bare Al(111), surface Al atom (bonded to 7 Al, and to F of the adsorbate; 0.3 Å above the adsorbate-free surface's top heavy atom) beside intact adsorbed WF6, coverage 0.91 per nm² by RPBE ΔSCF on r2SCAN+rVV10 geometries (remark: its lab check passed, but had no case like this; partly dissociated, with a bond stretched by over 18%; at best metastable, as a reacted form is lower) → Al 2p3/2 BE (vs. EF, one-point calibration to experiment) 73.24 eV, Al 2p3/2 core-level shift with respect to the substrate line 0.60 eV
chlorine-passivated α-Al2O3(0001), 5.1 terminal Cl + 5.1 bridging OH per nm², Al atom (in C4H10AlO; bonded to O and C, and to 3 O of the surface) of the adsorbed product of the step O-H* + AlMe2(OiPr) → O-AlMe(OiPr)* + CH4, θ = 0.73 nm⁻² by PBEsol ΔSCF on r2SCAN+rVV10 geometries (remark: its lab check passed, but had no case like this; its calibration, in a metal, may not carry over; the product may have lower forms) → Al 2p3/2 binding energy (referenced to the vacuum level of the adsorbate-free surface, calibrated to one measured line) 80.90 eV